DFT results

formula & symmetry & system & theory & remark & result \\
\hline
Ru-doped stepped Rh(211) (one dopant atom on the Rh site 2.2 Å below the surface) & - & - & BEEF-vdW on rescaled rev-vdW-DF2 geometries & the same calculation in rev-vdW-DF2 missed its lab check on pure metals & substitution energy of Ru for Rh relative to bulk Ru and bulk Rh 0.02 eV; E$_{seg}$ (vs. equivalent site 4.5 Å deep, negative when this site is preferred) -0.03 eV \\
InGaZnO$_{4}$ (amorphous, bare surface) & - & surface O atom (bonded to 2 Zn, and to Al of the adsorbate; 1.5 Å below the adsorbate-free surface's top heavy atom) beside the adsorbed product of the step AlMe2* → AlMe* + Me* (earlier: AlMe3 monomer dissociates at its bond to Me), at a coverage of 0.86/nm² & PBEsol ΔSCF on r2SCAN+rVV10 geometries & its lab check passed, but had no case like this; one small patch, and a learned potential made the glass; the product may have lower forms & O 1s XPS peak position on a binding-energy scale zeroed at the adsorbate-free surface's vacuum level and calibrated with one measured line 536.47 eV; O 1s binding energy shift relative to the substrate peak 0.38 eV \\
vasilite (Pd$_{16}$S$_{7}$) & - & after r2SCAN structural relaxation & LAK + Boltzmann transport with a constant relaxation time & the same calculation in r2SCAN missed its lab check on Hall coefficients for a constant mean free path & ordinary R$_{H}$ (295 K, B → 0) 11.0 ×10⁻¹⁰ m³/C \\
N at the Σ9 (221)[1-10] symmetric tilt grain boundary in fcc Ir & - & substituting for Ir 0.9 Å from the boundary plane, one solute atom per 0.89 nm² & DFT (r2SCAN) & this method missed its lab check; the solute relaxes over 1 Å off that site & ΔE$_{seg}$ from a bulk Ir interstitial site (negative = attractive) -0.79 eV \\
an O vacancy near the interface of amorphous Al2O3 on amorphous SiO2 & - & 4.7 Å into the amorphous SiO2 from interface 1, at a site bonded to 2 Si, Fermi level at the VBM of amorphous Al2O3, against O2 molecules & hybrid DFT (HSE06) & one site in one model; a lower state of another sort isn't counted; not checked against measurements & ΔH$_{f}$ (q = +1) 4.72 eV \\
methylated a-SiO$_{2}$ representing SiOCH, with surface densities of 2.8 nm⁻² for Si-CH$_{3}$ and 1.4 nm⁻² for OH & - & reaction O-H* + Si(OH)(OtBu)3 → O-Si(OH)(OtBu)2* + tBuOH (Si(OH)(OtBu)3 = tris(tert-butoxy)(hydroxy)silane), 10 Pa gas pressure, 1.45 nm² cell & transition-state theory on rev-vdW-DF2//r2SCAN+rVV10 & this method missed its lab check on sticking probabilities; one patch of a glass that a learned potential made; the slab may have a lower form & Arrhenius activation energy of the surface reaction starting from the adsorbed state at 250 °C 1.11 eV; log10 of the first-order rate constant for reaction of the adsorbed species, in s⁻¹, at 250 °C 1.1; log10 of the reverse rate constant in s⁻¹ at 250 °C 1.8; base-10 logarithm of the reactive sticking coefficient, 250 °C -10.3 \\
an extra Cu atom in amorphous HfSiO4 & - & mean over cells' lowest sites & HSE06 on r2SCAN geometries & not checked against measurements; a learned potential made the glass & E(+/2+) - E$_{VBM}$ 2.04 eV \\
otherwise bare InP(001)-(2×4) with surface heterodimers & - & reaction C2H5* + H* → C2H6(g) (recombinative desorption) at the two atoms of one dimer (In-C2H5 and P-H), 2.77 nm² supercell & transition-state theory on r2SCAN+rVV10 & this method missed its lab check on barriers; a higher saddle may lie on the way; the surface rearranged as it relaxed & log10 of k in 1/s for the activated step at a temperature of 400 °C 2.0; log10 of k in 1/s for the activated step at a temperature of 550 °C 3.9; log10 of k in 1/s for the activated step at a temperature of 700 °C 5.3 \\
(CH$_{3}$)$_{3}$CNH$_{2}$ on Mo/N-terminated β-Mo$_{2}$N(001) & - & - & r2SCAN+rVV10//rev-vdW-DF2 & the same calculation in rev-vdW-DF2 missed its lab check on binding energies & adsorption Gibbs free energy ΔG$_{ads}$(T, p) at T = 200 °C and p = 10 Pa, harmonic approximation -0.42 eV; adsorption Gibbs free energy ΔG$_{ads}$(T, p) at T = 300 °C and p = 10 Pa, harmonic approximation -0.16 eV; adsorption Gibbs free energy ΔG$_{ads}$(T, p) at T = 400 °C and p = 10 Pa, harmonic approximation 0.10 eV \\
single Sn adatom on a free-standing pristine 1T-HfSe$_{2}$ monolayer & - & - & rev-vdW-DF2 on r2SCAN+rVV10 geometries & not checked against measurements; may not be converged; assumes that the spin changes freely & through-sheet diffusion barrier from where the atom lands 3.26 eV \\
monoclinic HfO$_{2}$ & P2$_{1}$/c, monoclinic & complex formed by C at the O position and Si at the Hf position, net charge -2, oxygen site of coordination number 4, defect symmetry C1 & DFT (r2SCAN) & - & interatomic distance d_Si–O from the defect Si, averaged over 2 adjacent O atoms 1.682 Å; carbon–silicon bond distance in the defect center 1.836 Å; total magnetic moment (spin contribution) 0 Bohr magnetons \\
gaseous Mo(EtCp)2H & - & name: bis(ethylcyclopentadienyl)hydridomolybdenum & binary-encounter-Bethe (BEB) theory on Hartree-Fock orbitals with an ωB97M-V threshold & not checked against measurements; Hartree-Fock's electronic state may differ from DFT's & total electron impact ionisation cross-section at 50 eV 36.1 Å²; total electron impact ionisation cross-section at 70 eV 38.1 Å²; total electron impact ionisation cross-section at 100 eV 36.9 Å²; total electron impact ionisation cross-section at 200 eV 29.2 Å²; total electron impact ionisation cross-section at 500 eV 17.0 Å²; total electron impact ionisation cross-section at 1000 eV 10.3 Å² \\
Ga$_{2}$O$_{3}$ with an amorphous structure & - & metal atom (of those within 4 Å) whose 1s level changes most at an O vacancy (charge +2) & DFT (r2SCAN) & such values missed their lab check; a learned potential made the glass; some sites aren't minima in HSE06; some sites include a lasting rearrangement of the glass & ⁷¹Ga QCC magnitude (C_Q), avg. of 16 sites where the metal is Ga 27.5 MHz; smallest absolute ⁷¹Ga NQCC (C_Q) across 16 sites where that atom is Ga 9.5 MHz; ⁷¹Ga nuclear quadrupole coupling constant C_Q (largest absolute value, 16 sites with Ga in that position) 53.5 MHz; 1σ spread in the absolute ⁷¹Ga quadrupole coupling constant C_Q across 16 sites where the atom is Ga 13.1 MHz; size of the quadrupole coupling C_Q of ⁷¹Ga (mean over the 12 sites where it's bonded to 4 O) 30.4 MHz; size of the quadrupole coupling C_Q of ⁷¹Ga (mean over the 3 sites where it's bonded to 5 O) 16.8 MHz \\
AlN(10$\bar{1}$0) surface with every topmost Al capped by one NH$_{2}$ and every topmost N by one H & - & Al atom (in C2H6Al; bonded to 2 C, and to 2 N of the surface) of the adsorbed product of the step N-H* + AlMe3 → N-AlMe2* + CH4, at a coverage of 1.08/nm² & HSE06 ΔSCF on r2SCAN+rVV10 geometries & not checked against measurements; the product may have lower forms & binding-energy shift ΔE$_{B}$ of the Al 2p3/2 level relative to Al with 3 C neighbors in gaseous Me3Al -2.17 eV \\
SiBr$_{3}$N(CH$_{3}$)$_{2}$(ads) on hex. MoSi$_{2}$(10$\bar{1}$1) (Si-term.) & - & - & rev-vdW-DF2 & - & internal C-N bond length of the adsorbate 1.47 Å; internal N-Si bond length of the adsorbate 1.72 Å; max. Si-Br bond length (adsorbate) 2.23 Å \\
In-Ga-Zn oxide (amorphous, 1:3:6 metal atomic ratio) & - & Zn atom (bonded to 4 O; 2.94 Å from the defect) at an O vacancy holding two H (charge +2; as one H on metal and a hydroxyl; the missing O was bonded to 1 Ga and 3 Zn; nearest metals Ga at 1.8 Å, Zn at 2.1 Å, Zn at 2.3 Å, Zn at 2.8 Å and Zn at 3.3 Å) & LAK on r2SCAN geometries & such values missed their lab check; a learned potential made the glass; the structure isn't a minimum in HSE06 & QCC C_Q for Zn-67 -33.4 MHz \\
Zr$_{2}$Si & I4/mcm, tetragonal & Cl at an interstitial site & LAK + defect scattering theory & not checked against measurements & Δρ$_{0}$,avg/c in the dilute limit 46.8 μΩ cm per at.% \\
bare buckled-dimer Si(100)-p(2×2) surface & - & band of the skeletal bend at N bonded to two C and Si (mixed with the motion of the slab's own bonds; the higher in wavenumber of 2 such; one mode per cell) at the reacting site after the step Hf(NEtMe)4 → Hf(NEtMe)3* + NEtMe*, 1.2 nm² surface cell & rev-vdW-DF2 & the product may have lower forms; less sure, as it couples to atoms that were held & band position (harmonic approximation) 427 cm^-1 \\
a 4-layer stack of MoSe2 in AbA BaB AcA CaC stacking & - & sites lettered from the bottom, anions in capitals & r2SCAN+rVV10 & not checked against measurements & valence band edge E$_{v}$ at the zone centre relative to the vacuum above the top surface -5.271 eV; contribution of layer 1 from the bottom to the valence band maximum 6 %; contribution of layer 2 from the bottom to the valence band maximum 33 %; contribution of layer 3 from the bottom to the valence band maximum 48 %; contribution of layer 4 from the bottom to the valence band maximum 14 %; conduction band edge E$_{c}$ at 0.56 of the Γ–K distance from the zone center, relative to the vacuum level on the upper side -4.154 eV \\
gas-phase reaction InCl2(NHiPr) → InHCl2 + HN=CMe2 & - & - & transition-state theory on ωB97M-V//PBE0-D3(BJ) & not checked against measurements & log10 k$_{uni}$ (s⁻¹) in the high-pressure limit at 200 °C -2.1; log10 k$_{uni}$ (s⁻¹) in the high-pressure limit at 300 °C 0.5; log10 k$_{uni}$ (s⁻¹) in the high-pressure limit at 400 °C 2.4 \\
Pca2₁ Hf$_{0.5}$Zr$_{0.5}$O$_{2}$ with 3.12% Ga on cation sites and 1.56% F on anion sites & - & mechanically free, single SQS configuration Zr$_{16}$Hf$_{15}$GaO$_{63}$F, uniform polarization flip, spacer layers turn polar and polar layers turn into spacers & DFT (r2SCAN) & the same calculation in r2SCAN+rVV10 missed its lab check; another path to the same state is lower; real films switch at far lower fields & homogeneous-switching coercive field from the path's steepest slope, forward 12.7 MV/cm; ideal coercive field from the steepest point of the switching energy profile, backward 11.4 MV/cm \\
oxygen vacancy in amorphous indium–zinc oxide (In:Zn atomic ratio 5:1) & - & mean across sites & DFT (r2SCAN) & a learned potential made the glass; not checked against measurements & lowest single-hop barrier, charge +2, vacancy moving 0.54 eV \\
gas-phase reaction HfCp2Cl2 + Si(O)(OSiH3)2 → Hf(OSi(OSiH3)2(cyclo[CHCHCHCHCH]))CpCl2 & - & second reactant: a molecular model of a silanone, which is an Si=O; surface modeled: silica & transition-state theory with Eckart tunneling on PW6B95-D3(BJ)//ωB97X-D3(BJ) & not checked against measurements & log10 rate constant (cm3 molecule-1 s-1, 100 °C, high-P limit) -23.8; log10 rate constant (cm3 molecule-1 s-1, 200 °C, high-P limit) -22.2; log10 rate constant (cm3 molecule-1 s-1, 300 °C, high-P limit) -21.2; log10 rate constant (cm3 molecule-1 s-1, 400 °C, high-P limit) -20.4 \\
perovskite-structured SrZrO$_{3}$ & - & biaxially strained (001) film, ε = +3%, Pnma structure, a$_{pc}$ ≤ b$_{pc}$, single domain, clamped (constant strain), T = 0 K & DFT-PBEsol & not checked against measurements & smallest principal component of the static permittivity tensor 33.5; middle eigenvalue of the static dielectric tensor 63.9; largest principal static dielectric constant 108 \\